Computed values

tetragonal Ti3CuAu2 (space group P4/nmm) by r2SCAN meta-GGA => shear modulus 64 GPa, Young's modulus 168 GPa
triclinic Y7AlTcSi7O28 (space group P1) by r2SCAN meta-GGA => shear modulus 60 GPa, Young's modulus 152 GPa
tetragonal Co4Pt (space group I4/m) by r2SCAN meta-GGA => shear modulus 85 GPa, Young's modulus 223 GPa
orthorhombic CuTiRuO6 (space group Cmmm) by r2SCAN meta-GGA => shear modulus 90 GPa, Young's modulus 237 GPa
Al(PO3NH3)(SO4) (space group P3) by r2SCAN+rVV10 => shear modulus 41 GPa, Young's modulus 94 GPa
orthorhombic Sr4Ru7Sb8 (space group Pmma) by r2SCAN meta-GGA => shear modulus 42 GPa, Young's modulus 108 GPa
PrErS3 (space group P21/m) by r2SCAN meta-GGA => shear modulus 41 GPa, Young's modulus 104 GPa
tetragonal Th5Au2Bi (space group I4/mcm) by r2SCAN+rVV10 => shear modulus 14 GPa, Young's modulus 40 GPa
monoclinic KIr2O4 (space group P21/m) by r2SCAN meta-GGA => shear modulus 34 GPa, Young's modulus 91 GPa
tetragonal Pb3Ru3O10 (space group I41/amd) by r2SCAN meta-GGA => shear modulus 86 GPa, Young's modulus 216 GPa
trigonal Pt2Zn (space group P-3m1) by r2SCAN meta-GGA => shear modulus 71 GPa, Young's modulus 193 GPa
orthorhombic La2Pd8Si3As2 (space group Cmce) by r2SCAN meta-GGA => shear modulus 38 GPa, Young's modulus 104 GPa
hexagonal Sc2GaN (space group P63/mmc) by r2SCAN meta-GGA => shear modulus 82 GPa, Young's modulus 199 GPa
Fe2W2MoO12 (space group Pbcn) by r2SCAN+U => shear modulus 30 GPa, Young's modulus 70 GPa
Pd2P (space group Pa-3) by r2SCAN meta-GGA => shear modulus 5 GPa, Young's modulus 16 GPa
rhombohedral YBiAl2O6 (space group R3) by r2SCAN meta-GGA => shear modulus 107 GPa, Young's modulus 265 GPa